First-principles data

[r2SCAN+U] LiCo3CrO5 [C2]: net magnetic moment μ = 0.90 μ_B/atom
[DFT (r2SCAN)] antimony tribromide (SbBr3) [No. 161]: net magnetic moment μ = 0.00 μ_B/atom
[r2SCAN+U] CdMnV2O6 [No. 38]: net magnetic moment μ = 0.70 μ_B/atom
[LAK] KZn4P3 [No. 166]: net magnetic moment μ = 0.00 μ_B/atom
[r2SCAN+rVV10] Ca3Si8P8Cl6 [C2]: net magnetic moment μ = 0.00 μ_B/atom
[DFT (r2SCAN)] rubidium metavanadate (RbVO3) [No. 99]: net magnetic moment μ = 0.00 μ_B/atom
[DFT (r2SCAN)] Au8In4Al7 [Pm]: net magnetic moment μ = 0.00 μ_B/atom
[DFT-PBE] Ta7Nb3Ir3Pt7 [No. 25]: net magnetic moment μ = 0.00 μ_B/atom